{"compound": "bare Ru(0001)", "system": "C atom (bonded to H and 2 C, and to 2 Ru of the surface) of intact adsorbed (benzene)(1,3-cyclohexadiene)ruthenium, coverage 0.99 per nm²", "method": "RPBE ΔSCF on r²SCAN+rVV10 geometries", "remark": "not checked against measurements; partly dissociated, with a bond stretched by over 18%; at best metastable, as a reacted form is lower", "core-level C 1s binding-energy shift (relative to C bonded to H, 2 C and Ru in gaseous Ru(C6H6)(chd), 1.41, 1.42 and 2.24 Å from its heavy neighbours, after adding the adsorbate-free surface's work function) [eV]": -0.64}
{"compound": "a-SiO2 functionalized with OH at 4.1 groups/nm²", "system": "C atom (in C6H16NSi; bonded to 3 H and C; one of 2 alike) of the adsorbed product of the step O-H* + SiMe3(NEt2) → O-SiMe2(NEt2)* + CH4, coverage 0.69 per nm²", "method": "HSE06 ΔSCF on r²SCAN+rVV10 geometries", "remark": "not checked against measurements; one small patch, and a learned potential made the glass; the surface is metastable, as it has a lower form; the product may have lower forms", "core-level C 1s binding-energy shift (relative to C bonded to 3 H and C in gaseous SiMe3(NEt2)) [eV]": -0.16}
{"compound": "clean Mo(110) surface", "system": "C atom (bonded to 3 H and Si; one of 4 alike) of intact adsorbed SiMe3(NHSiMe3), coverage 0.89 per nm²", "method": "PBEsol ΔSCF on r²SCAN+rVV10 geometries", "remark": "not checked against measurements; the hole is probably overscreened in this small cell; a charge-transfer final state, so the main line may lie higher", "core-level C 1s binding-energy shift (relative to C bonded to 3 H and Si in gaseous SiMe3(NHSiMe3), after adding the adsorbate-free surface's work function) [eV]": 0.18}
{"compound": "a-Al2O3 functionalized with OH at 7.2 groups/nm²", "system": "C atom (bonded to 3 H and N; C-N 1.46 Å) of intact adsorbed Mo(NMe2)4, coverage 0.90 per nm²", "method": "r²SCAN ΔSCF on r²SCAN+rVV10 geometries", "remark": "not checked against measurements; one small patch, and a learned potential made the glass; the surface is metastable, as it has a lower form; at best metastable, as a reacted form is lower", "core-level C 1s binding-energy shift (relative to C bonded to 3 H and N in gaseous Mo(NMe2)4) [eV]": -0.48, "initial-state part of the C 1s shift (relative to C bonded to 3 H and N in gaseous Mo(NMe2)4) [eV]": 0.42, "final-state (screening) part of the C 1s shift (relative to C bonded to 3 H and N in gaseous Mo(NMe2)4) [eV]": -0.90}
{"compound": "hydroxylated m-HfO2(-111) slab with 2.3 singly coordinated and 2.3 bridge-bonded OH groups per nm² of surface", "system": "C atom (bonded to H, 2 C and Mg; one of 5 alike) of intact adsorbed MgCp2, coverage 0.76 per nm²", "method": "HSE06 ΔSCF on r²SCAN+rVV10 geometries", "remark": "not checked against measurements; partly dissociated, with a bond stretched by over 18%", "core-level C 1s binding-energy shift (relative to C bonded to H, 2 C and Mg in gaseous MgCp2) [eV]": -1.45}
{"compound": "dimerized Si(100) (2×1) fully covered by OH/H pairs, one per dimer, with the OH groups in line along one side of the row", "system": "C atom (in C3H6O2; bonded to 2 O and C, and to Si of the surface) of reacted EtCOOH (inserted into a surface Si-Si bond), coverage 0.85 per nm²", "method": "PBEsol ΔSCF on r²SCAN+rVV10 geometries", "remark": "not checked against measurements; other products may be lower", "core-level C 1s binding-energy shift (relative to C bonded to 2 O and C in gaseous EtCOOH) [eV]": -3.14}